According to RPBE-D3//r2SCAN+rVV10, the MoOCl$_{4}$/α-MoO$_{3}$(010) adsorption system, bare surface (molecularly adsorbed at 0.77 per nm²) (remark: not checked against measurements) has an adsorption energy, negative when adsorption is favourable of -0.56 eV.
According to HSE06-D3//r2SCAN+rVV10, SiMe2(NMe2)2 adsorbed on dried amorphous SiO2, with strained, exposed Si and 1.4 free OH per nm² (coverage 0.69 per nm², intact) (remark: the same calculation in r2SCAN+rVV10 missed its lab check; one small patch, and a learned potential made the glass; the surface is metastable, as it has a lower form) has an adsorption energy, negative when adsorption is favourable of -1.87 eV.
At the RPBE-D3//r2SCAN+rVV10 level, SiH(NMe2)3 adsorbed on fluorinated monoclinic HfO2(-111), with 18.3 F per nm² (coverage 0.76 per nm², intact) (remark: not checked against measurements; the surface is metastable, as it has a lower form; a bond of the surface opens) shows an adsorption energy, negative when adsorption is favourable of -2.09 eV.
At the RPBE level, NH$_{2}$/(2×2)-O/Ru(0001) with a quarter monolayer of hcp-site O (molecularly adsorbed at 0.99 per nm²) (remark: not checked against measurements) shows an adsorption energy, negative when adsorption is favourable of -2.41 eV.
According to RPBE-D3//r2SCAN+rVV10, H$_{2}$O adsorbed on Si(111)-(1×1)-Cl with monolayer Cl termination of the top Si atoms (molecularly adsorbed at 0.87 per nm²) (remark: not checked against measurements) has an adsorption energy, negative when adsorption is favourable of -0.13 eV.
At the optB88-vdW//rev-vdW-DF2 level, CH3C(O)CHCCH2 adsorbed on Mo(321) (remark: the same calculation in rev-vdW-DF2 missed its lab check) shows a surface binding energy of the adsorbate, E$_{b}$ (negative if bound) of -4.47 eV and a formation energy E$_{f}$ with respect to gaseous CH$_{4}$, H$_{2}$O and H$_{2}$ of 2.67 eV.
According to rev-vdW-DF2//r2SCAN+rVV10, hydroxylated monoclinic ZrO$_{2}$($\bar{1}$11) (4.5 bridging OH per nm²) with adsorbed NH (molecularly adsorbed at 0.75 per nm²) (remark: not checked against measurements) has an adsorption energy, negative when adsorption is favourable of -2.30 eV.
At the r2SCAN+rVV10//rev-vdW-DF2 level, C$_{2}$H$_{2}$ on N-precovered Rh(111) (4.0 N/nm²) (periodic surface cell of 1.01 square nanometres) (remark: the same calculation in rev-vdW-DF2 missed its lab check on clean surfaces; the slab's lower magnetic state isn't used) shows a surface binding energy of the adsorbate, E$_{b}$ (negative if bound) of -2.85 eV and a weakening of adsorption relative to the clean surface (positive if weaker) of 0.30 eV.
At the r2SCAN+rVV10 level, EtI adsorbed on amorphous Al2O3 with 7.2 OH per nm² (coverage 0.90 per nm², intact) (remark: not checked against measurements; one small patch, and a learned potential made the glass; the surface is metastable, as it has a lower form) shows an adsorption energy, negative when adsorption is favourable of -0.65 eV.
At the rev-vdW-DF2 level, C$_{6}$H$_{6}$ on Ru/Si-terminated RuSi(110) (CsCl prototype) (remark: this method missed its lab check) shows a surface binding energy of the adsorbate, E$_{b}$ (negative if bound) of -0.74 eV and a formation energy relative to CH$_{4}$(g) and H$_{2}$(g) of 5.62 eV.
At the ωB97M-V//r2SCAN+rVV10 level, TaF5 adsorbed on β-Si3N4(0001) with 6.0 NH2 and 6.0 NH per nm² (coverage 0.67 per nm², intact) (remark: not checked against measurements; counts from the monomer, though the vapour can be largely dimers) shows an adsorption energy, negative when adsorption is favourable of -1.91 eV.
According to vdW-DF2, SiMe2(NMe2)2 adsorbed on TiN(111), with a full layer of O in the places of the next N, and H on one O in three (coverage 1.08 per nm², intact) (remark: not checked against measurements; an idealized termination; at best metastable, as a reacted form is lower in r2SCAN+rVV10) has an adsorption energy, negative when adsorption is favourable of -1.01 eV.
According to RPA@PBEsol//r2SCAN+rVV10, HCl on (111)-oriented diamond with a single hydrogen atom bonded to every surface carbon (molecularly adsorbed at 1.14 per nm²) (remark: not checked against measurements) has an adsorption energy, negative when adsorption is favourable of -0.07 eV.
At the r2SCAN+rVV10 level, acetic acid adsorbed on a free monolayer of WS2 (molecularly adsorbed at 0.72 per nm²) (remark: not checked against measurements) shows an adsorption energy, negative when adsorption is favourable of -0.31 eV.
According to r2SCAN+rVV10, C$_{2}$H$_{2}$/(2×2)-O/Ir(111) with a quarter monolayer of fcc-site O (molecularly adsorbed at 0.98 per nm²) (remark: not checked against measurements; a bond of the surface opens) has an adsorption energy, negative when adsorption is favourable of -3.11 eV.
At the ωB97M-V//r2SCAN+rVV10 level, SiPh(OMe)3 adsorbed on amorphous Si2N2O with 1.7 NH2, 3.4 OH and 3.4 NH per nm² (coverage 0.85 per nm², intact) (remark: not checked against measurements; one small patch, and a learned potential made the glass; the surface is metastable, as it has a lower form) shows an adsorption energy, negative when adsorption is favourable of -1.11 eV.
At the r2SCAN+rVV10//rev-vdW-DF2 level, cyclo[CH2CH2CH2CH2CHCH] adsorbed on Al-terminated γ-TiAl(110) (remark: the same calculation in rev-vdW-DF2 missed its lab check; the slab's lower magnetic state isn't used) shows a surface binding energy of the adsorbate, E$_{b}$ (negative if bound) of -0.59 eV and a formation energy relative to CH$_{4}$(g) and H$_{2}$(g) of 5.32 eV.
At the ωB97M-V//r2SCAN+rVV10 level, trisilylamine adsorbed on Si0.5Ge0.5(100)-(2×1), with one Cl on each dimer atom (coverage 0.82 per nm², intact) (remark: not checked against measurements; one random arrangement of the alloy; at best metastable, as a reacted form is lower in r2SCAN+rVV10) shows an adsorption energy, negative when adsorption is favourable of -0.45 eV.
At the ωB97M-V//r2SCAN+rVV10 level, HfCl$_{4}$ on H-terminated 4H-SiC(000$\bar{1}$), all top-layer C dangling bonds capped by H (molecularly adsorbed at 1.02 per nm²) (remark: not checked against measurements) shows an adsorption energy, negative when adsorption is favourable of -0.47 eV.
According to r2SCAN+rVV10, HfCl4 adsorbed on bare Ni(111) (coverage 1.20 per nm², intact) (remark: this method missed its lab check) has an adsorption energy, negative when adsorption is favourable of -2.33 eV.
According to r2SCAN+rVV10//rev-vdW-DF2, CH$_{3}$CHCH$_{2}$ adspecies on the Si termination of tetragonal MoSi$_{2}$(112) (remark: the same calculation in rev-vdW-DF2 missed its lab check) has a surface binding energy of the adsorbate, E$_{b}$ (negative if bound) of -1.45 eV and a formation energy relative to CH$_{4}$(g) and H$_{2}$(g) of 1.72 eV.
According to RPBE-D3//r2SCAN+rVV10, CF$_{2}$ on pristine rutile-type TiO$_{2}$(110) (molecularly adsorbed at 0.87 per nm²) (remark: not checked against measurements; depends on the slab's thickness) has an adsorption energy, negative when adsorption is favourable of -1.09 eV.
According to RPBE//rev-vdW-DF2, CH3 adsorbed on Al-terminated θ-CuAl2(001) precovered with 6.8 CH3 per nm² (1.46 nm² cell) (remark: the same calculation in rev-vdW-DF2 missed its lab check on clean surfaces; the surface itself rearranges) has a surface binding energy of the adsorbate, E$_{b}$ (negative if bound) of -1.01 eV and a weakening of adsorption relative to the clean surface (positive if weaker) of 0.93 eV.
At the rev-vdW-DF2//r2SCAN+rVV10 level, ZnEt2 adsorbed on hydroxylated β-Ga2O3(010), with 5.8 terminal OH and 5.8 bridging OH per nm² (molecularly adsorbed at 0.73 per nm²) (remark: not checked against measurements) shows an adsorption energy, negative when adsorption is favourable of -0.71 eV.